Calculated properties

Compound  Case  Method  Remark  Mean energy of the Sb p level in the conduction band (above the valence band edge) [eV]  Bottom of the Sb p level in the conduction band (above the valence band edge) [eV]  Top of the Sb p level in the conduction band (above the valence band edge) [eV]  Filling of the Sb p level in the conduction band [%]  Share on Sb of the Sb p level in the conduction band [%]
Zn2SnO4 (P4122) doped to 3.1×10²¹ cm⁻³ with Sb on the Zn sublattice (12.5% of sites)  periodic array of neutral dopants, site beside 4 O, at the undoped r2SCAN lattice, site symmetry 2, no spin-orbit coupling  TASK on r²SCAN geometries  not checked against measurements  5.76  4.79  6.74  0.0  38